{"formula": "Mn3Cu3Sn2", "sg": "P-6m2", "xc": "GGA-PBE", "a [angstrom]": 5.500, "unit cell dimension c [angstrom]": 4.481, "ρ [g/cm^3]": 8.386, "average nearest-neighbor distance [angstrom]": 2.638}
{"formula": "TaW", "sg": "Imma, #74", "xc": "GGA-PBE", "a [angstrom]": 3.234, "unit cell dimension b [angstrom]": 4.562, "unit cell dimension c [angstrom]": 9.266, "ρ [g/cm^3]": 17.73, "average nearest-neighbor distance [angstrom]": 2.773, "shortest interatomic distance involving W [angstrom]": 2.748}
{"formula": "ZrPtS4", "sg": "P2/m, #10", "case": "+1.5% biaxial strain in the (100) plane", "xc": "r2SCAN+D3(BJ)", "a [angstrom]": 5.700, "unit cell dimension b [angstrom]": 3.669, "unit cell dimension c [angstrom]": 6.007, "ρ [g/cm^3]": 5.484, "average nearest-neighbor distance [angstrom]": 2.453, "d_min(S–first shell) [angstrom]": 2.426}
{"formula": "Al2Ga2NP3", "sg": "R3m, #160", "case": "at 6 GPa", "xc": "GGA-PBEsol", "a [angstrom]": 3.626, "unit cell dimension c [angstrom]": 35.96, "ρ [g/cm^3]": 3.654, "average nearest-neighbor distance [angstrom]": 2.171, "d_min(Ga–first shell) [angstrom]": 1.930, "maximum first-shell bond length around gallium [angstrom]": 2.302}
{"formula": "CdZnS2", "sg": "Cm", "xc": "GGA-PBEsol", "a [angstrom]": 14.58, "unit cell dimension b [angstrom]": 3.935, "unit cell dimension c [angstrom]": 6.882, "ρ [g/cm^3]": 4.588, "average nearest-neighbor distance [angstrom]": 2.374, "angle between the a and c axes of the conventional cell [degrees]": 117.5}
{"formula": "LuLa4Sc3Si4", "sg": "C2/m, #12", "case": "-1% uniaxial strain along [001]", "xc": "GGA-PBEsol", "a [angstrom]": 6.105, "unit cell dimension b [angstrom]": 15.99, "unit cell dimension c [angstrom]": 6.038, "ρ [g/cm^3]": 5.511, "average nearest-neighbor distance [angstrom]": 2.957, "d_min(Sc–first shell) [angstrom]": 2.857}
{"formula": "Sr2Ni3Al9", "sg": "Cmcm, #63", "xc": "GGA-PBE", "a [angstrom]": 13.01, "unit cell dimension b [angstrom]": 7.615, "unit cell dimension c [angstrom]": 9.621}
{"formula": "tetragonal ZrOS", "sg": "P4/nmm, #129", "case": "+2% biaxial strain in the (001) plane", "expt.": "unstrained ZrOS (phase not stated): density 4.87 g/cm³", "xc": "GGA-PBE", "a [angstrom]": 3.683, "unit cell dimension c [angstrom]": 6.296, "ρ [g/cm^3]": 5.416, "average nearest-neighbor distance [angstrom]": 2.382, "d_min(O–first shell) [angstrom]": 2.216, "maximum first-shell bond length around oxygen [angstrom]": 2.216}